Simulation summary

DFT (PBE) predicts that TiSiRu2 [P4/mmm] has a DOS near EF (about ±0.4 eV) of 0.117 states/eV per atom and a ΔH_mix relative to TiRu (Pm-3m) and SiRu (Pm-3m) of -117.6 meV atom⁻¹.